Formula, Space group, Functional, B0 [GPa]
tetragonal RbMg₄P₂As, P4/mmm, LDA, 32
monoclinic ordered Mg₀.₂₅Cd₀.₇₅S₀.₅Se₀.₅, Pm, GGA-PBEsol, 55
cubic Mo₆ZnSi, Pm-3, GGA-PBEsol, 256
cubic ordered La₃Al₀.₅In₀.₅C, Fm-3m, SevenNet-0 (machine-learned potential), 58
Cu2SbAsS8, C2, HSE06+D3(BJ), 21
monoclinic ordered Ga₀.₅Al₀.₂₅In₀.₂₅As₀.₇₅Sb₀.₂₅, Cm, GGA-PBEsol, 61
trigonal Ga₆P₃As₂Sb, P3m1, PET-MAD-S 1.6 (machine-learned potential), 68
orthorhombic LaPdPt₄, Cmmm, GGA-PBEsol, 191
Ti4Si3GeS4, I-42m, GGA-PBEsol, 142
Sr2MgSe3, P-3m1, GGA-PBEsol, 51
La3AuN3, P4/mmm, PET-OMat-S (machine-learned potential), 113
MnRuNiAl, F-43m, HSE, 164
rhombohedral PdCo₃Si₄, R3, GGA-PBEsol, 224
tetragonal YIrGa₅, P4/mmm, MACE-MPA-0 (machine-learned potential), 85
trigonal Sn₃Se₄Te₂, P3m1, rVV10, 27
BeGePAs, I212121, PET-MAD-S 1.6 (machine-learned potential), 76
tetragonal Mg₂PbGeP₄, I-4, MACE-MPA-0 (machine-learned potential), 64
trigonal CuHfN₂, P3m1, GGA-PBEsol, 204
orthorhombic Sc₄BSe₃, Cmmm, GGA-PBEsol, 93
monoclinic Cs₂HgPbS₄, C2, GGA-PBEsol, 22
TaTi2W3, P4/mmm, MACE-MPA-0 (machine-learned potential), 176
cubic ScCoPdIn, F-43m, HSE, 112
tetragonal LaMo₂Si₂C, P4/mmm, GGA-PBEsol, 180
trigonal Hf₂Ta₂CN₃, P3m1, GGA-PBEsol, 307